At the r2SCAN with a full core hole level, an O atom (of a hydroxyl; neighbours Ga at 1.92 Å (which has 4 O), In at 2.15 Å (5 O); H at 0.973 Å; 0.97 Å from the defect) at interstitial H (charge +1; as a hydroxyl; nearest metals Ga at 2.6 Å, In at 2.8 Å, Ga at 2.9 Å, Zn at 3.0 Å and Zn at 3.4 Å) in amorphous InGaZnO4 of low density (4.75 g/cm³) (1 eV broadening, energy scale calibrated to ZnO's measured peak) (remark: not checked against measurements; a learned potential made the glass) shows a peak absorption cross section at the oxygen K edge (1st peak out of 2) of 1.62 Mb and a X-ray absorption cross-section σ at the 2nd of 2 O K-edge peaks of 0.46 Mb.